{"formula": "SrGdCuSe2S", "sg": "Cmcm", "xc": "r2SCAN shifted to the HSE06 gap", "refractive index n (λ → ∞)": 2.55, "high-frequency dielectric constant": 6.48, "index of refraction n for 589 nm light": 2.75, "long-wavelength Δn": 0.072, "birefringence at a wavelength of 589 nm": 0.087, "direct absorption edge (α = 1 μm⁻¹) [eV]": 2.56}
{"formula": "Sr7Sn3O2", "sg": "Cmmm", "xc": "DFT (r2SCAN)", "wavelength of the dip in R(λ) [nm]": 480, "reflectance at the local minimum of the reflection spectrum [%]": 33}
{"formula": "ordered In1.5Al0.5F3", "sg": "Fmmm", "xc": "DFT (r2SCAN)", "electron effective mass along a [m₀]": 0.17, "effective mass of electrons along the crystallographic c axis [m₀]": 1.5, "electron effective mass me* along the b direction [m₀]": 2.0}
{"formula": "Ca2Mg2Zn", "sg": "R-3m", "xc": "DFT (r2SCAN)", "wavelength of the dip in R(λ) [nm]": 500, "reflectance at the local minimum of the reflection spectrum [%]": 66}
{"formula": "hexagonal LaPO4", "xc": "DFT (r2SCAN)", "splitting of the top two valence bands [eV]": 0.03}
{"formula": "ScMnPd2", "sg": "Fm-3m", "xc": "DFT (r2SCAN)", "volume scaling exponent of the magnetic moment": 0.28, "hydrostatic bulk modulus [GPa]": 128}
{"formula": "Ba2AgCuSe2F2", "sg": "P-4m2", "xc": "DFT (r2SCAN)", "⟨q_Bader⟩(Ag) [e]": 0.20, "⟨q_Bader⟩(Ba) [e]": 1.58, "⟨q_Bader⟩(Cu) [e]": 0.36, "⟨q_Bader⟩(Se) [e]": -1.01, "⟨q_Bader⟩(F) [e]": -0.86}
{"formula": "HfZn2In", "sg": "P4/mmm", "xc": "DFT (r2SCAN)", "per-atom electron population of the occupied In(5p) states": 2.8, "band center ε_5p − EF of occupied In states [eV]": -3.38}
{"formula": "Cr2V4Se9", "sg": "C2/c", "xc": "hybrid DFT (HSE06)", "calculated energy band gap [eV]": 0.00}
{"formula": "Pb2MnTeO6", "sg": "Fm-3m", "xc": "hybrid DFT (HSE06)", "maximum absolute local magnetic moment on Mn (atomic-sphere integration) [μ_B]": 4.18}
{"formula": "chalcopyrite CdSnP2", "sg": "I-42d", "xc": "r2SCAN+rVV10 shifted to the HSE06 gap", "refractive index n (λ → ∞)": 3.16, "high-frequency dielectric constant": 9.99, "index of refraction n for 589 nm light": 3.70, "long-wavelength Δn": 0.017, "birefringence at a wavelength of 589 nm": 0.026, "direct absorption edge (α = 1 μm⁻¹) [eV]": 1.32, "expt.": "refractive index 3.1 (chalcopyrite, at 1600 nm), electronic permittivity 10 (chalcopyrite)"}
{"formula": "Y2Al2GeSi", "sg": "Amm2", "xc": "DFT (r2SCAN)", "average atomic basin volume of yttrium from Bader analysis [Å3]": 16.1, "average atomic basin volume of aluminum from Bader analysis [Å3]": 14.9, "average atomic basin volume of germanium from Bader analysis [Å3]": 28.7, "average atomic basin volume of silicon from Bader analysis [Å3]": 29.0}
{"formula": "Ca2IrPd3Sn4", "sg": "P-4m2", "xc": "DFT (r2SCAN)", "D(EF) with spin-orbit interaction [per eV per atom]": 0.42}
{"formula": "LaMgRh2Si2", "sg": "P-3m1", "xc": "DFT (r2SCAN)", "per-atom electron population of the occupied La(5d) states": 2.2, "band center ε_5d − EF of occupied La states [eV]": -2.18, "per-atom electron population of the occupied La(4f) states": 0.1, "band center ε_4f − EF of occupied La states [eV]": -1.60, "per-atom electron population of the occupied Rh(4d) states": 8.5, "band center ε_4d − EF of occupied Rh states [eV]": -3.04}
{"formula": "TlBaMoF6", "sg": "P-31c", "xc": "r2SCAN+U shifted to the HSE06 gap", "direct absorption edge (α = 1 μm⁻¹) [eV]": 3.21, "calculated absorption onset relative to the band gap [eV]": 0.40, "direct absorption edge (α = 10 μm⁻¹) [eV]": 4.66, "absorption coefficient at 589 nm from direct transitions [per μm]": 0.00, "limiting efficiency of a 0.5-micrometre-thick solar cell based on the direct absorption spectrum [%]": 2.1}
{"formula": "AgCoPdO4", "sg": "Imma", "xc": "DFT (r2SCAN)", "band gap Eg neglecting spin-orbit coupling (r2SCAN) [eV]": 0.53}